DFT results

amorphous SiO₂ film with Mo(110) top and bottom electrodes and 1.8 × 10¹⁴ cm⁻² of extra oxygen, O atom (bonded to 1 Si at 1.64 Å and 2 Mo at 2.15 to 2.16 Å; 1.6 Å into the amorphous SiO2 from the electrode's outer plane) in a stack; PBEsol ΔSCF on r2SCAN geometries (remark: atoms' shifts narrowly missed their lab check; one small model of the interface; the stack has a lower, rebuilt form; the shift's zero is unsure by a few tenths of an eV); ΔE_B(O 1s) relative to the a-SiO₂ average taken 3–5.5 Å from the metal electrode -1.14 eV; initial-state O 1s CLS relative to the average line 3 to 5.5 Å into the amorphous SiO₂ from the metal 0.40 eV; total minus initial-state O 1s core-level shift (both relative to the mean line in amorphous SiO₂ at 3 to 5.5 Å from the metal) -1.54 eV
reaction Ru(CO)₄(NH₃)(g) → Ru(CO)₃(NH₃)(g) + CO(g); r2SCAN-D4//ωB97X-D3(BJ) (remark: not checked against measurements); bond strength (BDE, 0 K) 1.36 eV
ScGe in Cmcm, (010) single crystal, transport along [001], fully diffuse surface scattering (p = 0); r2SCAN + a Boltzmann size-effect model (remark: not checked against measurements; its bulk resistivity comes from a calculation that missed its lab check); resistivity of a 5 nm wide square wire at 295 K 20.4 μΩ·cm; resistivity of a 10 nm wide square wire at 295 K 15.7 μΩ·cm; resistivity of a 20 nm wide square wire at 295 K 13.2 μΩ·cm
the aqueous conversion of [Cu(C2H3N3)(OH)] (linear, singlet, ligand bound by 1 ring N, protonated at ring N) to [Cu(C2H2N3)(H2O)] (linear, singlet, ligand bound by 1 ring N), balanced by liquid water; ligand, in any protonation state: 1,2,4-triazole; ωB97M-V/SMD//B3LYP-D4 with no outer waters (remark: not checked against measurements); standard-state Gibbs free energy change (25 °C) -3.1 kJ/mol
clean In₂O₃(111) slab with the bixbyite structure, ligand transfer O* + NbCl5 → O-NbCl4* + Cl*, which hands Cl to a top In atom (originally bonded to 5 O), simulation cell with a 1.78 nm² cross-section parallel to the surface; RPBE//r2SCAN+rVV10 (remark: not checked against measurements); adsorption energy of the unreacted molecule (negative = exothermic) -0.90 eV
thermal ALD recipe for IrSi on silicon-terminated IrSi(011) (axis convention b < a < c) with Ir(acetylacetonate)(CO)₂ dosed before SiH₂I₂, doses: 10 Pa for 2 s then 100 Pa for 10 s, with 5 s purges, acac: acetylacetonate; a mean-field microkinetic model on optB88-vdW//rev-vdW-DF2 (worse than guessing on published processes) (remark: this model missed its lab check; growth from the precursor alone may be false; the precursor already loosens a ligand as it lands; the model has no sink for the precursor's carbon, so any that stays limits growth; some by-products' volatility is assumed; saturation is unsure, as dense layers rebuild the surface; no growth of IrSi, with solid SiO2 favoured; that may be false, as this functional puts deposition too far uphill); net growth per cycle (GPC) of Ir at 100 °C 0.00 atoms/nm²; net growth per cycle (GPC) of Si at 100 °C 0.00 atoms/nm²; net growth per cycle (GPC) of Ir at 200 °C 0.069 atoms/nm²; net growth per cycle (GPC) of Si at 200 °C 0.12 atoms/nm²
gas-phase DEA reaction WOCl₄(AsH₃) + e⁻ → WOCl₃(AsH₃) + Cl⁻; ωB97M-V//ωB97X-D3(BJ) (remark: not checked against measurements); 0 K thermochemical threshold energy -1.18 eV
low-density a-InGaZnO₄ (ρ = 5.53 g/cm³), In atom (bonded to 4 O and 1 H; to 4 O without the defect; 2.30 Å from the defect) at interstitial H (charge -1; as H on metal; nearest metals Zn at 1.6 Å, Zn at 1.7 Å, In at 2.3 Å, Ga at 3.3 Å and Zn at 3.5 Å); HSE06 on r2SCAN geometries (remark: such values missed their lab check, which had only other elements; a learned potential made the glass; usually not the lowest form at this charge); QCC C_Q for In-115 204 MHz
gas-phase DEA reaction NiOI + e⁻ → NiO + I⁻; ωB97M-V//ωB97X-D3(BJ) (remark: not checked against measurements); 0 K thermochemical threshold energy -0.66 eV
gaseous Ir(hfac)⁻, doublet, anion of: (hexafluoroacetylacetonato)iridium; r2SCAN-D4//ωB97X-D3(BJ); electronic energy of the quartet relative to the doublet 0.57 eV
zincblende SiC, diffusion of interstitial Cu, path: the lowest for long-range travel, charge +1; GGA-PBEsol (remark: not checked against measurements); E_m 1.69 eV; activation volume for migration (positive when the barrier increases with pressure) 1.8 Å3; strain derivative of the migration barrier for biaxial strain in the (001) plane (tensile positive) -32 meV/%; lowest (signed) strain coefficient of the migration energy among orientations, under uniaxial tension along [110] -48 meV/%; largest (most positive) strain coefficient of the migration energy among orientations, under uniaxial tension along [110] 14 meV/%
a-In-Ga-O (cation ratio In:Ga = 1:2), O atom (bonded to 1 In and 2 Ga; 3.99 Å from the defect) at interstitial H (charge -1; as H on metal; nearest metals Ga at 1.5 Å, Ga at 2.1 Å, In at 2.8 Å, Ga at 2.8 Å and In at 2.9 Å); HSE06 on r2SCAN geometries (remark: such values missed their lab check; a learned potential made the glass; usually not the lowest form at this charge); ¹⁷O QCC (C_Q) -3.49 MHz
t-Te, interstitial F; HSE; r_min(F–Te), charge state q = +1 2.15 angstrom; r_min(F–Te), charge state q = -1 2.40 angstrom
TiN in Fm3̄m, solute Ag atoms, Δμ_i ≤ 0 and vacancy E_f ≥ 0 as the only bounds on the rich limits, no limits from other compounds; RPBE on r2SCAN geometries (remark: not checked against measurements); equilibrium activation energy for diffusion by the interstitial mechanism, relative to its most stable site (Ti-rich limit) 7.11 eV; equilibrium activation energy for diffusion by the interstitial mechanism, relative to its most stable site (N-rich limit) 8.87 eV
W substituting for one Pt atom at a depth of 2.3 Å in Pt(111); RPBE on rescaled rev-vdW-DF2 geometries (remark: the same calculation in rev-vdW-DF2 missed its lab check on pure metals); formation energy of substitutional W on the Pt site (referenced to the elemental solids) -2.01 eV
H-transfer step from adsorbed CH₃C(CH)O to the Co(0001) surface, CH₃C(CH)O* → CH₃C(C)O* + H*; RPBE//rev-vdW-DF2 (remark: not checked against measurements); ΔE_rxn (species adsorbed separately) 0.12 eV
bcc-Mo(110)/rs-TaN(111)/bcc-Mo(110) with an Ta-terminated, 7-atomic-layer TaN film, written from the bottom layer up, lattice-matched with 6:5:6 surface cells, strains up to 0.9%, close-packed rows misoriented by 19° at the lower interface and 19° at the upper; r²SCAN (remark: an idealized interface); bottom Mo net Bader charge per unit interface area -1.9 e/nm²; total Bader net charge of the TaN divided by cross-sectional area 3.8 e/nm²; Bader charge per area on the upper Mo (positive = electron loss) -1.9 e/nm²
NH₂/NH-terminated a-Si₃N₄ (4.3 NH₂ nm⁻², 4.3 NH nm⁻²), F atom (in F3Si; bonded to Si; one of 3 alike) of reacted SiF4 (split into F3Si (on N) and F (on Si)), 0.86 nm⁻² coverage; r2SCAN ΔSCF on r2SCAN+rVV10 geometries (remark: not checked against measurements; one small patch, and a learned potential made the glass; the surface is metastable, as it has a lower form; other products may be lower); F 1s binding energy minus that of F bonded to Si in gaseous SiF₄ -3.36 eV; initial-state contribution to the F 1s core-level shift relative to F bonded to Si in gas-phase SiF₄ -1.77 eV; F 1s core-level shift minus its initial-state part, relative to F bonded to Si in gas-phase SiF₄ -1.59 eV
LiB in P6₃/mmc; GGA-PBEsol (remark: not checked against measurements; the lattice has imaginary phonons at 295 K in one or more functionals); ballistic conductance per unit area across the (0001) plane 0.747 ×10¹⁵ S/m²; ballistic conductance per unit area across the (101̄0) plane 0.219 ×10¹⁵ S/m²; ballistic conductance per unit area across the (112̄0) plane 0.223 ×10¹⁵ S/m²; ballistic conductance per unit area across the (101̄1) plane 0.563 ×10¹⁵ S/m²; ballistic conductance per area, mean over all planes 0.428 ×10¹⁵ S/m²
polar orthorhombic (Pca21) Hf0.5Zr0.5O2 with Sm on 6.25% of the cation sites and compensating vacancies on 1.56% of the O sites, stress-free, one quasi-random Hf15Zr15Sm2O63 cell, lowest unconstrained path found for polarization reversal in 32 formula units; GGA-PBEsol (remark: not checked against measurements); barrier height for polarization switching 38.7 meV per formula unit
alpha-Al₂O₃ in R3̄c, interstitial Ru, net spin moment: 2 μB for charge +4, 1 μB for charge +3; r2SCAN + one-dimensional multiphonon theory with HSE06 coupling (remark: the same atoms are lower as another defect; it has rearranged away from the named sites; an unsure charge correction; the repulsion is overstated; such values missed their lab check badly, and real capture can be far faster); hole capture cross section by direct multiphonon emission at 300 K for the defect in charge state +3 3.8e-23 cm²
gas-phase reaction AlMe3 → AlMe2 + Me; PBE0-D3(BJ); r(Al-C), leaving ligand, reactant geometry 1.958 angstrom; overall Wiberg-Mayer bond order between the leaving ligand and the rest of the complex 0.82; reciprocal of the compliance constant of the bond that breaks 225 N/m; QTAIM charge of the leaving ligand in the reactant -0.77 e; unrelaxed electronic dissociation energy 386 kJ/mol
hexagonal ZnO (P63mc) with B substituting for 6.25% of the Zn atoms (2.6×10²¹ cm⁻³), periodically doped with neutral impurities, r2SCAN cell parameters from before doping, excluding SOC; TASK on r2SCAN geometries (remark: the same calculation in HSE06 missed its lab check; the mass is rough, as the band is strongly mixed); optical (conductivity) effective mass of electrons 0.680 m₀; ħω_p 2.32 eV
bare Ru(0001) slab, reaction Hf(NEtMe)4 → C12H31HfN4* + H* (by C-H scission; Hf(NEtMe)4 = tetrakis(ethylmethylamido)hafnium) at a full inhibitor layer of ethanol (bound by EtOH → C2H5O* + ½ H2; 5.7 per nm²), less one molecule per cell,, cell footprint 1.57 nm²; optB88-vdW//r2SCAN+rVV10 (remark: not checked against measurements); E_TS relative to the separated reactants 0.04 eV; surface reaction barrier starting from the adsorbed state 1.02 eV; ΔE‡ shift of the TS level by the inhibitor (inhibited − uninhibited, best site on each) 2.66 eV; adsorbed-product state energy with respect to the isolated reactants -0.58 eV
amorphous mixed oxide of indium, gallium and zinc in the atomic proportions 1:4:1, O atom (neighbours Ga at 1.80 Å (which has 3 O), Ga at 1.86 Å (4 O), In at 2.60 Å (6 O); 2.96 Å from the defect) at an O vacancy (charge +1; the missing O was bonded to 1 In and 2 Ga; nearest metals Ga at 1.8 Å, Ga at 1.9 Å, In at 2.2 Å, Ga at 3.0 Å and Ga at 3.2 Å); HSE06 on r2SCAN geometries (remark: a learned potential made the glass; this form is never the stable one in HSE06); local s spin magnetization inside the PAW sphere 0.003 electrons; l = 1 projected spin population in the atom's PAW augmentation sphere 0.065 electrons
amorphous HfO2 with 6.7 OH per nm², reaction O-H* + Hf(NMe2)4 → O-Hf(NMe2)3* + HNMe2 (Hf(NMe2)4 = tetrakis(dimethylamido)hafnium) at a full inhibitor layer of chlorotrimethylsilane (bound by SiMe3Cl + H* → SiC3H9* + HCl; 2.5 per nm²), less one molecule per cell,, 1.19 nm² cell; rev-vdW-DF2//r2SCAN+rVV10 (remark: not checked against measurements; one patch of a glass that a learned potential made); adsorbed-product state energy with respect to the isolated reactants -1.14 eV; ΔE_rxn (separated reactants → separated products) -1.14 eV
gaseous [LiCl]2, name: lithium chloride dimer; ωB97X-D3(BJ); harmonic frequency 1 of 6 (lowest to highest) 181 cm^-1; harmonic frequency 2 of 6 (lowest to highest) 217 cm^-1; harmonic frequency 3 of 6 (lowest to highest) 396 cm^-1; harmonic frequency 4 of 6 (lowest to highest) 470 cm^-1; harmonic frequency 5 of 6 (lowest to highest) 488 cm^-1; harmonic frequency 6 of 6 (lowest to highest) 554 cm^-1
O-for-S substitution in a freestanding 1T-phase PtS₂ monolayer; rev-vdW-DF2 (remark: not checked against measurements); charge-neutral formation energy with respect to O₂ gas and α-sulfur -0.01 eV
dissociation of SiCl₃N(C(CH₃)(NCH₃))(CH₃)* into Me-amd* and SiCl₃* on Co/Si-terminated CoSi(100), Me-amd: N,N'-dimethylacetamidinate; harmonic transition-state theory on r2SCAN+rVV10//rev-vdW-DF2 (remark: the same calculation in rev-vdW-DF2 missed its lab check on barriers; a lower, chelated state may have been missed; DFT didn't follow the whole path; the slab's lower magnetic state isn't used); log10 of the forward rate coefficient in s⁻¹ at 200 °C 9.7; log10 of the forward rate coefficient in s⁻¹ at 300 °C 10.1; log10 of the forward rate coefficient in s⁻¹ at 400 °C 10.4
dissociation of adsorbed B2 to 2 adsorbed B atoms on the Si termination of tetragonal MoSi₂(112); harmonic transition-state theory on rev-vdW-DF2 (remark: this method missed its lab check on barriers; the surface itself rearranges; an adsorbed atom has sunk below the surface; the barrier may be far too high, as the path may not begin at the reactant's lowest pose; only an estimate, as no saddle converged); log10(k_rev/s⁻¹) at 300 °C, per site at unit coverages 3.9
methylated amorphous SiO₂ with 2.8 × 10¹⁴ Si-CH₃/cm² and 1.4 × 10¹⁴ OH/cm² (SiOCH model), reaction MoF6 → MoF5* + F* (opening one of the surface's Si-O bonds), surface cell area 1.45 nm², p = 10 Pa; transition-state theory on HSE06-D3(BJ)//r2SCAN+rVV10 (remark: r2SCAN+rVV10 missed its lab check on sticking probabilities; one patch of a glass that a learned potential made; the product can fall back, so it assumes a further step that takes 1 s; the slab may have a lower form; with estimated vibrations); log10 of the site-normalized net reaction rate in s⁻¹ at 150 °C, with competing channels neglected -8.2; log10 of the site-normalized net reaction rate in s⁻¹ at 250 °C, with competing channels neglected -7.1; log10 of the site-normalized net reaction rate in s⁻¹ at 350 °C, with competing channels neglected -7.9; log10 of the site-normalized net reaction rate in s⁻¹ at 450 °C, with competing channels neglected -8.7
orthorhombic Hf0.5Zr0.5O2(100) on amorphous SiO2, O atom (bonded to 2 Zr at 2.06 to 2.23 Å and 2 Hf at 2.26 to 2.35 Å; 2.2 Å from the defect's centre; 2.4 Å into the orthorhombic Hf0.5Zr0.5O2 from the interface) at an O vacancy (charge +1; spin moment 1 μB; 3.0 Å into the orthorhombic Hf0.5Zr0.5O2 from the interface) in a stack; PBEsol ΔSCF on HSE06 geometries (remark: atoms' shifts narrowly missed their lab check; one small model of the interface; the alloy is an ordered stand-in; the mean of any spin-split line); ΔBE (O 1s, same atom, with defect minus without) 0.14 eV